DFT results

* Sr2Bi2O2S3 (space group C2/m): r²SCAN CBM effective mass 0.42 m₀
* GeO2 (space group Pbca, No. 61), in the TiO2 lattice: GGA-PBEsol CBM effective mass 0.17 m₀
* C6H4Br2S (space group P2_1/c, No. 14): DFT-LDA (remark: doubtful) CBM effective mass 5.49 m₀
* CSe2 (space group P4_2/mnm, No. 136), under an applied pressure of 2 GPa: TASK (remark: doubtful) CBM effective mass 0.92 m₀
* C6H9N3S2 (space group P2_1, No. 4), +2.4% biaxial strain in (001), no Poisson relaxation: r²SCAN+D3(BJ) CBM effective mass 2.84 m₀
* Ag2TiCl6 (space group R-3, No. 148): rev-vdW-DF2 (remark: doubtful) CBM effective mass 1.80 m₀
* Ag2ZnSiS4 (space group Pc, No. 7), +1.5% uniaxial strain parallel to [001]: r²SCAN CBM effective mass 0.22 m₀
* CsLi2Br3 (space group P-4m2, No. 115): AM05 CBM effective mass 0.36 m₀
* BiTaO4 (space group P2/c, No. 13): r²SCAN (remark: doubtful) CBM effective mass 1.60 m₀
* PbCd4Se5 (space group Imm2): DFT-LDA CBM effective mass 0.59 m₀
* Zn2BeCd3Se6 (space group P3m1, No. 156): HSE CBM effective mass 0.14 m₀
* C10H8BrNO2S (space group P-1, No. 2): mBEEF CBM effective mass 1.95 m₀
* Rb2SiF6 (space group Fm-3m, No. 225): GGA-PBEsol CBM effective mass 0.53 m₀
* ordered AlSb0.875As0.125 (space group Fmm2, No. 42): BLYP CBM effective mass 0.15 m₀
* AsOF (space group P21), -0.5% biaxial strain in the (010) plane: rev-vdW-DF2 CBM effective mass 1.20 m₀
* α-CF4, under an applied pressure of 2 GPa: rVV10 CBM effective mass 0.65 m₀